First-principles data

formula	system	theory	remark	result
gas-phase reaction ZrCl3(acac) → ZrCl3 + acac	acac: acetylacetonato	a collision-limit estimate on ωB97M-V//PBE0-D3(BJ)	not checked against measurements	log10 of an upper bound on the high-pressure rate constant in s⁻¹ (200 °C) -34.6; log10 of an upper bound on the high-pressure rate constant in s⁻¹ (300 °C) -25.0; log10 of an upper bound on the high-pressure rate constant in s⁻¹ (400 °C) -18.3
gas-phase reaction Zn(NH2)(NMe2) → Zn(NH2) + NMe2	-	a collision-limit estimate on ωB97M(2)//PBE0-D3(BJ)	not checked against measurements	log10 of an upper bound on the high-pressure rate constant in s⁻¹ (200 °C) -14.3; log10 of an upper bound on the high-pressure rate constant in s⁻¹ (300 °C) -8.6; log10 of an upper bound on the high-pressure rate constant in s⁻¹ (400 °C) -4.6
the gas-phase reaction W(CO)5(PH3) → W(CO)4(PH3) + CO	-	a collision-limit estimate on PBE0-D3(BJ)	not checked against measurements	log10 of an upper bound on the high-pressure rate constant in s⁻¹ (200 °C) -3.5; log10 of an upper bound on the high-pressure rate constant in s⁻¹ (300 °C) 0.4; log10 of an upper bound on the high-pressure rate constant in s⁻¹ (400 °C) 3.1
gas-phase reaction Si(OH)(OMe)3 → Si(OMe)3 + OH	-	a collision-limit estimate on PBE0-D3(BJ)	not checked against measurements	log10 of an upper bound on the high-pressure rate constant in s⁻¹ (200 °C) -42.5; log10 of an upper bound on the high-pressure rate constant in s⁻¹ (300 °C) -31.9; log10 of an upper bound on the high-pressure rate constant in s⁻¹ (400 °C) -24.5
gas-phase reaction Ta(NEt)(OEt)3 → Ta(NEt)(OEt)2 + OEt	-	a collision-limit estimate on r²SCAN-D4//PBE0-D3(BJ)	not checked against measurements	log10 of an upper bound on the high-pressure rate constant in s⁻¹ (200 °C) -29.1; log10 of an upper bound on the high-pressure rate constant in s⁻¹ (300 °C) -20.4; log10 of an upper bound on the high-pressure rate constant in s⁻¹ (400 °C) -14.2
gas-phase reaction TeHF → TeH + F	-	a collision-limit estimate on CCSD(T)//PBE0-D3(BJ)	not checked against measurements; spin-orbit coupling is treated only roughly	log10 of an upper bound on the high-pressure rate constant in s⁻¹ (200 °C) -20.2; log10 of an upper bound on the high-pressure rate constant in s⁻¹ (300 °C) -13.9; log10 of an upper bound on the high-pressure rate constant in s⁻¹ (400 °C) -9.5
gas-phase reaction [BiCl3]2 → 2 BiCl3	-	a collision-limit estimate on ωB97M(2)//PBE0-D3(BJ)	not checked against measurements	log10 of an upper bound on the high-pressure rate constant in s⁻¹ (200 °C) 12.5
gas-phase reaction Se(nPr)Cl → SeCl + nPr	-	a collision-limit estimate on PBE0-D3(BJ)	not checked against measurements	log10 of an upper bound on the high-pressure rate constant in s⁻¹ (200 °C) -9.2; log10 of an upper bound on the high-pressure rate constant in s⁻¹ (300 °C) -4.3; log10 of an upper bound on the high-pressure rate constant in s⁻¹ (400 °C) -0.9